First-principles data

## Ir₂AlB₂ (I4/mmm), (103) slab
PBE results
surface energy: 1.43 J/m²

## Gd₂GeCl₂ (P-3m1)
r2SCAN+rVV10 results
exfoliation energy: 13.6 meV/Å²
exfoliation energy without the dispersion term: 2.4 meV/Å²